{"compound": "clean Mo(110) compared with amorphous SiO2 with an OH density of 4.1 nm⁻²", "system": "initial uptake of bis(ethylbenzene)molybdenum after the inhibitor (dimethylamino)trimethylsilane (100 Pa; a full layer wherever it stays), p_precursor = 10 Pa", "method": "transition-state theory on rev-vdW-DF2//r2SCAN+rVV10 (no better than guessing on published processes)", "remark": "this method missed its lab check on sticking probabilities; first steps on ideal surfaces, not a film's selectivity; one patch of a glass that a learned potential made; the limits are for a further step that takes 1 s or no time; the slab has a lower form; this approach missed its lab check on selectivity; uptake on Mo(110) is rough; uptake on SiO2 is rough", "lower limit of log_10[R_uptake(Mo(110))/R_uptake(SiO2)] at 150 °C": 31.5, "lower limit of log_10[R_uptake(Mo(110))/R_uptake(SiO2)] at 250 °C": 25.4, "upper limit of log10(R_Mo(110)/R_SiO2) for uptake at 150 °C": 41.5, "upper limit of log10(R_Mo(110)/R_SiO2) for uptake at 250 °C": 36.1}